| crystal | functional | remark | result |
|---|---|---|---|
| amorphous Nd0.9Zr0.1O1.13N0.28 on GaN | r²SCAN with hybrid band edges | a learned potential made the glass; this method failed a lab check: barrier for electrons; 4f levels left out | electron tunneling barrier 0.874 eV |
| interface between Ru(0001) and LiGaO2(010) (β-NaFeO2 structure) | r²SCAN+rVV10 with HSE06 band edges | - | n-SBH 1.65 eV |
| monolayer ZrS2 on AuAl2(111) | r²SCAN+rVV10 with HSE06 band edges | this method failed a lab check: a barrier's change between two contacts, against spectra | n-SBH 0.333 eV; p-SBH 1.65 eV |
| TiTe2/1L-phosphorene contact | r²SCAN+rVV10 with HSE06 band edges | this method failed a lab check: a barrier's change between two contacts, against spectra | n-SBH 1.08 eV; p-SBH 0.433 eV |
| Os(0001)/1L-GaSe contact | r²SCAN+rVV10 with HSE06 band edges | this method failed a lab check: a barrier's change between two contacts, against spectra | n-SBH 0.833 eV; p-SBH 2.15 eV |
| orthorhombic ScAlN2(010) [wurtzite (10-10)] covered by bcc Nb(100) | r²SCAN+rVV10 with HSE06 band edges | this method failed a lab check: a barrier's change between two metals on one substrate | n-SBH 1.65 eV; p-SBH 2.56 eV |
| Ti contact to Cd2SeTe(110) | r²SCAN with HSE06 band edges | this method failed a lab check: a barrier's change between two contacts on one III–V crystal; this method failed a lab check: a barrier's change between two nitrides or other such compounds on Si or Ge | n-SBH -0.458 eV; p-SBH 1.55 eV |
| Pm-3m CoAl(110) on Fm-3m BaO(100) | r²SCAN+rVV10 with HSE06 band edges | this method failed a lab check: a barrier's change between two metals on one substrate | n-SBH 2.35 eV; p-SBH 0.873 eV |
| tetragonal Ca3BN3(110) covered by C15 MgCu2(111) | r²SCAN+rVV10 with HSE06 band edges | this method failed a lab check: a barrier's change between two metals on one substrate | n-SBH 0.339 eV; p-SBH 0.952 eV |
| cubic GaAs(110) covered by hexagonal PtSn(10-10) | r²SCAN+rVV10 with HSE06 band edges | this method failed a lab check: a barrier's change between two metals on one substrate | n-SBH 1.20 eV; p-SBH 0.106 eV |
| Mo2C contact to Si(100) | r²SCAN with HSE06 band edges | this method failed a lab check: a barrier's change between two nitrides or other such compounds on Si or Ge | n-SBH 0.420 eV; p-SBH 0.699 eV |
| Bi(01-12)/1L-α-In2Se3 (octahedral In down) contact | r²SCAN+rVV10 with HSE06 band edges | this method failed a lab check: a barrier's change between two contacts, against spectra | n-SBH -0.424 eV; p-SBH 1.96 eV |